{"formula": "VAgSrTe3", "sg": "P21/m", "case": "neutral vanadium on the tellurium site (next to 1 Ag and 2 V), 24-atom cell, from the pure elements", "xc": "MACE-MPA-0 (machine-learned potential)", "formation energy [eV]": 4.26}